Computed values

HgIr2O6 (C2/m) by r²SCAN => max. atomic moment 0.64 Bohr magnetons, μ_0M_s 0.00 T, min(E<sub>non</sub>-FM) − E<sub>FM</sub> -50 meV per magnetic atom
tetragonal ZnPd<sub>3</sub>Ni (No. 107) by r²SCAN (remark: the magnetic order is undecided) => max. atomic moment 1.07 Bohr magnetons, μ_0M_s 0.23 T, Fermi-level spin polarization magnitude 51 %, min(E<sub>non</sub>-FM) − E<sub>FM</sub> 0.0 meV per magnetic atom
tetragonal CoFeBaAs<sub>2</sub> (No. 119) by r²SCAN => max. atomic moment 2.88 Bohr magnetons, μ_0M_s 0.00 T, Fermi-level spin polarization magnitude 0.0 %
orthorhombic MnCr<sub>2</sub>Si<sub>6</sub> (No. 71) by GGA-PBE => max. atomic moment 0.87 Bohr magnetons, μ_0M_s 0.00 T, Fermi-level spin polarization magnitude 0.0 %, min(E<sub>non</sub>-FM) − E<sub>FM</sub> -12.7 meV per magnetic atom